formula & symmetry & case & method & remark & substitution energy [eV] \\
\hline
Cr$_{3}$W$_{13}$ & Amm2 & Hf on the W site (Hf$_\text{W}$) (site 2 of 7), 1-in-26 replacement & SG4 & doubtful: it includes the strain energy of another functional's geometry & -0.05 \\
Pb$_{7}$S$_{3}$Se$_{4}$ & C2/m & Cl on the S site (Cl$_\text{S}$) (site 1 of 2), 1-in-9 replacement & revTPSS & doubtful: it includes the strain energy of another functional's geometry & -0.13 \\
ordered Hg$_{0.5}$Zn$_{0.5}$Se & P-4m2 & As on the Se site (As$_\text{Se}$), 1-in-16 replacement & r²SCAN & - & 1.59 \\
Mg2Pd3Sn2 & R3m & Cd substituting for Pd (site 2 of 3), 1 in 12 & MACE-MPA-0 (machine-learned potential) & - & 1.60 \\
Co5NiAg2 & Cm & Pt substituting for Ag (next to 2 Ag and 11 Co), 1 in 6 & r²SCAN & doubtful: it includes the strain energy of another functional's geometry & -1.29 \\
ordered GaP$_{0.625}$As$_{0.375}$ & P1 & S on the As site (S$_\text{As}$) (site 3 of 3), 1-in-6 replacement & PET-OMat-S (machine-learned potential) & - & -0.24 \\
Al$_{4}$Nb$_{2}$La & I4/mmm & Ta on the Nb site (Ta$_\text{Nb}$), 1-in-8 replacement & r2SCAN+SOC & - & 0.19 \\
MgGeP$_{2}$ & I-42d & As on the Ge site (As$_\text{Ge}$), 1-in-8 replacement & PBEsol & - & 1.33 \\
cubic perovskite SrSiO$_{3}$ & - & Au on the Si site (Au$_\text{Si}$), 1-in-8 replacement & r²SCAN & - & 10.72 \\
TiGeO$_{4}$ & P2$_{1}$2$_{1}$2 & Ga on the Ge site (Ga$_\text{Ge}$), 1-in-8 replacement & PET-OMat-S (machine-learned potential) & - & 0.57 \\
Cu9GaAl2 & P4/mmm & Cd substituting for Al, 1 in 8 & r²SCAN & - & 1.07 \\
Ca2Zn7In & C222 & Cd substituting for Zn (site 3 of 5), 1 in 21 & r2SCAN+D3(BJ) & - & -0.02 \\